We ran DD-RSH-CAM with spin-orbit coupling on MgSnO3 (P-31c) and found that its calculated electronic band gap is 6.06 eV. Experiment gives MgSnO3 (phase not stated) an optical gap of 3.38 eV (film, direct allowed, spray-deposited from 1:1 Mg:Sn solution, annealed at 500 C, Tauc plot). When Sm2MnRhO6 (P21/c) is calculated with r²SCAN+U (remark: 4f levels left out), the calculated electronic band gap is 0.75 eV. When CaSiS3 (C2/c) is calculated with HSE06 hybrid DFT, the calculated electronic band gap is 3.64 eV. When cubic perovskite RbPaO3 is calculated with r²SCAN+rVV10, the calculated electronic band gap is 3.39 eV. We ran r²SCAN+U on CuBe2AlO4 (P-3m1) and found that its calculated electronic band gap is 3.18 eV. When O7 P2 Ru1 Zn1 (P21/c, #14) is calculated with r²SCAN+rVV10, the calculated electronic band gap is 1.94 eV. We ran HSE06 hybrid DFT on I1 P1 Sr2 (R-3m, #166) and found that its calculated electronic band gap is 2.33 eV. We ran HSE06 hybrid DFT on Hf2 K1 La1 O12 Te2 (P-3, #147) and found that its calculated electronic band gap is 4.87 eV. We ran r2SCAN meta-GGA on Hf15 N30 Nd2 Sc13 (C2/m, #12) (remark: 4f levels left out) and found that its calculated electronic band gap is 0.00 eV. When ordered Mg0.5Zn0.5SnSb2 (I-42m, #121) is calculated with HSE06 hybrid DFT, the calculated electronic band gap is 0.21 eV. We ran r²SCANh on Ag15 Al16 In1 S8 Se24 (P1, #1) and found that its calculated electronic band gap is 1.40 eV. We ran GGA-PBEsol on Li2 Mg1 O8 Ti3 (P4332, #212) and found that its calculated electronic band gap is 3.04 eV.